DFT results

Al₆C₃N₂ (R3̄m), Cu on the Al site (Cu(Al)) (next to 3 C), x_Cu = 4.17% | r2SCAN+D3(BJ)-ATM (remark: doubtful: the moment doesn't fit the electron count, so bands are partly filled on this k-mesh) | net spin moment of the cell 0.875 μB | largest spin moment on one atom 0.195 μB
K₂GeSe₃ (P1̄), P on the Se site (P(Se)) (site 1 of 3), substituted fraction x = 1/18 | vdW-DF-C09 | net spin moment of the cell 1 μB | largest spin moment on one atom 0.770 μB
Sr₃As₂ (C2/m), Sn on the As site (Sn(As)), substituted fraction x = 1/14 | LDA | net spin moment of the cell 1.059 μB | largest spin moment on one atom 0.385 μB
Mn2HfSnO6 (R3), In substituting for Mn (6-fold site), 1 in 8 | LDA+U (remark: doubtful: the moment doesn't fit the electron count, so bands are partly filled on this k-mesh) | net spin moment of the cell 4.592 μB | largest spin moment on one atom 4.542 μB
Sn₅Si₇ (Pmm2), Co on the Si site (Co(Si)) (site 3 of 7), substituted fraction x = 1/14 | PBEsol (remark: doubtful) | net spin moment of the cell 0.120 μB | largest spin moment on one atom 0.088 μB
ICl (Cm), neutral I vacancy (next to 1 Cl and 1 I), 32-atom cell | EV93 | net spin moment of the cell 0.999 μB | largest spin moment on one atom 0.145 μB
Cd₂Mg₂S₃Se (R3m), Au on the Cd site (Au(Cd)) (next to 1 S and 3 Se), substituted fraction x = 1/8 | r2SCAN+rVV10 (remark: doubtful: the moment doesn't fit the electron count, so bands are partly filled on this k-mesh) | net spin moment of the cell 0.778 μB | largest spin moment on one atom 0.173 μB
Mg2HgZnS4 (I-42m), Au substituting for Zn, 1 in 5 | LDA | net spin moment of the cell 0.987 μB | largest spin moment on one atom 0.243 μB
MgO2 (Pa-3), B substituting for O, 6.25% B | LAK | net spin moment of the cell 1 μB | largest spin moment on one atom 0.120 μB
La₂STe₂ (Cmc2₁), Sb on the Te site (Sb(Te)) (10-fold site), substituted fraction x = 1/12 | r2SCAN+D3(BJ)-ATM | net spin moment of the cell 1 μB | largest spin moment on one atom 0.451 μB
LaCoN3 (C2/m), neutral F interstitial, 30-atom cell | PBEsol | net spin moment of the cell 1 μB | largest spin moment on one atom 0.170 μB
ZnMoO4 (P2/c), Br substituting for O (2-fold site), 1 in 16 | BEEF-vdW | net spin moment of the cell 1 μB | largest spin moment on one atom 0.777 μB
Zn₂Be₂MgS₅ (R3m), Al on the Zn site (Al(Zn)) (site 2 of 2), substituted fraction x = 1/6 | HSE06 (remark: doubtful) | net spin moment of the cell 0.000 μB | largest spin moment on one atom 0.000 μB
tetragonal SiS₂ (I4̄2d), Rh on the Si site (Rh(Si)), substituted fraction x = 1/8 | WC | net spin moment of the cell 1 μB | largest spin moment on one atom 0.423 μB
Rb2KNiF6 (Fm-3m), neutral Rb-on-K antisite, 40-atom cell | HSE06 | net spin moment of the cell 4 μB | largest spin moment on one atom 0.868 μB
CrLaP₂O₈ (P3̄), Si on the P site (Si(P)), substituted fraction x = 1/6 | r2SCAN+rVV10 | net spin moment of the cell 8 μB | largest spin moment on one atom 2.282 μB
Al₃Ga₃InP₇ (R3m), neutral missing Al atom (V(Al)) (site 2 of 3), 42-atom host supercell | PBEsol (remark: doubtful: it relaxed to a cell whose proportions differ from the given one's by over 8%) | net spin moment of the cell 1.375 μB | largest spin moment on one atom 0.192 μB
MnCu₂SiS₄ (I4̄2m), neutral missing Mn atom (V(Mn)), 32-atom host supercell | PBEsol | net spin moment of the cell 13 μB | largest spin moment on one atom 4.004 μB
Cd₃MgS₃Se (Cm), neutral missing Cd atom (V(Cd)) (next to 2 S and 2 Se), 48-atom host supercell | r2SCAN | net spin moment of the cell 1.989 μB | largest spin moment on one atom 0.368 μB
Ba2SiSSe3 (P21/m), P substituting for Se (site 1 of 2), 8.33% P | r2SCAN | net spin moment of the cell 1 μB | largest spin moment on one atom 0.402 μB
Au₂Pd₉Mn (P4/mmm), Zn on the Au site (Zn(Au)), substituted fraction x = 1/4 | PBEsol (remark: doubtful) | net spin moment of the cell 9.577 μB
PdK₂CsF₅ (P4/mbm), neutral missing F atom (V(F)) (6-fold site), 36-atom host supercell | PBEsol | net spin moment of the cell 1 μB | largest spin moment on one atom 0.545 μB
GaNaAs (C2/m), neutral antisite Ga on the As sublattice (Ga(As)), 36-atom host supercell | PBEsol (remark: doubtful) | net spin moment of the cell 0.488 μB | largest spin moment on one atom 0.057 μB
BeO (P42/mnm), Pt substituting for Be, 6.25% Pt | EV93 | net spin moment of the cell 1.999 μB | largest spin moment on one atom 1.265 μB